[r2SCAN] Ag1 Pt6 Ta1 (P4/mmm, No. 123): imaginary part of the interband dielectric function at 3 eV = 19, imaginary part of the interband dielectric function at 5 eV = 7.2
[r2SCAN+rVV10] CsNiRuBr6 (P312), 99Ru Mössbauer spectrum: chemical isomer shift of Ru relative to ruthenium metal = -0.69 mm/s, e²qQ for Ru = -1.41 mm/s, ruthenium electric field gradient (Vzz) = -18.2 ×10²¹ V/m², asymmetry parameter η of the Ru EFG tensor = 0.38
[r2SCAN] La1 Pt2 Sr1 (Amm2, No. 38): volume-normalized absorption cross section of a small nanosphere in water (400–700 nm) = 13 μm²/μm³, volume-normalized absorption cross section of a small nanosphere in water (700–1350 nm) = 8.4 μm²/μm³
[r2SCAN] Au1 Fe1 Sc2 (P4/mmm, No. 123): volume-normalized absorption cross section of a small nanosphere in water (400–700 nm) = 21 μm²/μm³, volume-normalized absorption cross section of a small nanosphere in water (700–1350 nm) = 7.9 μm²/μm³
[r2SCAN] Ga1 La2 Pd5 (I4mm, No. 107): number of 5d electrons per lanthanum atom in filled states = 1.9, La 5d-band center vs. EF (occupied states) = -3.07 eV, number of 4f electrons per lanthanum atom in filled states = 0.2, La 4f-band center vs. EF (occupied states) = -2.62 eV, number of 4d electrons per palladium atom in filled states = 9.3, Pd 4d-band center vs. EF (occupied states) = -3.30 eV
[r2SCAN] La2 Ru1 Sr1 (P3̄m1, No. 164): atomic volume = 38.0 A^3/atom
[r2SCAN+rVV10] RbZnInBr4 (P21/m): theoretical minimum direct band gap = 3.73 eV
[r2SCAN+U] F12 Mn4 Sr1 (Im3̄m, No. 229): lightness (L*) = 45, redness (a*) = 52, CIE b* = 75, C* (CIELAB color) = 91
[r2SCAN+rVV10] Ba4GeSb4 (P42/nmc): minimum Ge–Sb interatomic distance = 2.71 angstrom, minimum Ba–Ge interatomic distance = 3.42 angstrom
[r2SCAN] O6 Rh1 Sc1 Sr3 (R3̄c, No. 167): mh (∥ ab) = 5.1 m0, mh* along c = 1.4 m0
[r2SCAN+rVV10] Ba2 Ge1 N1 Sn1 (P2₁/m, No. 11): imaginary part of the interband dielectric function at 3 eV = 5.8, imaginary part of the interband dielectric function at 5 eV = 6.8
[r2SCAN+U] Cr1 O4 Tb1 (I4₁/a, No. 88): chromium electric field gradient (Vzz) = -4.54 ×10²¹ V/m², asymmetry parameter η of the Cr EFG tensor = 0.00, Cr NQCC (absolute value) = 16.5 MHz, highest Cr NQR frequency = 8.24 MHz, oxygen electric field gradient (Vzz) = 5.20 ×10²¹ V/m², asymmetry parameter η of the O EFG tensor = 0.70
[r2SCAN] Al2 Ti1 V2 (P4/mbm, No. 127): partial DOS of Ti 3d states at EF per eV and Ti atom = 0.83, partial DOS of V 3d states at EF per eV and V atom = 0.90, partial DOS of Al 3p states at EF per eV and Al atom = 0.11
[r2SCAN+rVV10] PdPt2Se6 (P-31m): ΔEf = -0.40 eV atom⁻¹
[r2SCAN] Al1 Cu5 Zn1 (Cmcm, No. 63): zinc electric field gradient (Vzz) = -4.99 ×10²¹ V/m², asymmetry parameter η of the Zn EFG tensor = 0.87, Zn NQCC (absolute value) = 14.7 MHz, highest Zn NQR frequency = 3.98 MHz, aluminum electric field gradient (Vzz) = 3.31 ×10²¹ V/m², asymmetry parameter η of the Al EFG tensor = 0.26
[r2SCAN] Ga1 Mg1 Pt2 Sr1 (I4̄m2, No. 119): volume-normalized absorption cross section of a small nanosphere in water (400–700 nm) = 23 μm²/μm³, volume-normalized absorption cross section of a small nanosphere in water (700–1350 nm) = 6.8 μm²/μm³